Simulation summary

| formula | symmetry | theory | remark | result |
|---|---|---|---|---|
| KAgPuS₃ | Cmcm | DFT-HSE06 | - | calculated minimum direct band gap 1.54 eV |
| Ca3ZrRh4 | P4/mmm | DFT-r2SCAN | - | electric field gradient Vzz at Zr 2.85 ×10²¹ V/m²; quadrupole asymmetry parameter for zirconium 0.00; magnitude of CQ(Zr) 12.1 MHz; position of the highest-frequency peak in the zirconium NQR spectrum 3.63 MHz |
| La₂Cu₄GaAl₃ | P-4m2 | DFT-r2SCAN | - | La 5d PDOS per atom integrated over occupied states 2.3; band center ε_5d − EF of occupied La states -2.12 eV; La 4f PDOS per atom integrated over occupied states 0.1; band center ε_4f − EF of occupied La states -1.69 eV; Cu 3d PDOS per atom integrated over occupied states 9.7; band center ε_3d − EF of occupied Cu states -3.29 eV |
| Ca₂GaSn₂ | C2/m | DFT-r2SCAN | - | mean atomic volume 27.0 A^3/atom |
| C14H12F12I2N2 | P-1 | r2SCAN+rVV10 | - | shear modulus 6.1 GPa; elastic modulus (E) 16.0 GPa; Poisson ratio (ν) 0.30; theoretical density 2.39 g/cm3; incompressibility K 11.0 GPa; universal anisotropy 6.4 |
| Na₂Co₅Mo₄O₁₆Cl₄ | P-1 | r2SCAN+U | - | valence-band effective DOS at 300 K 7.7e+19 cm^-3; ΔE to next VB (same spin) 0.14 eV; energy distance to the opposite-spin VBM 0.28 eV |
| Cs₈AmO₆ | R-3 | r2SCAN+rVV10 | - | avg. Bader vol. (Cs) 36.3 Å³; avg. Bader vol. (Am) 16.7 Å³; avg. Bader vol. (O) 16.6 Å³ |
| La₅Co₂Al₃ | Cmcm | DFT-r2SCAN | elastically unstable | single-crystal elastic constant C44 27.2 GPa; single-crystal elastic constant C55 19.5 GPa; single-crystal elastic constant C66 -18.8 GPa |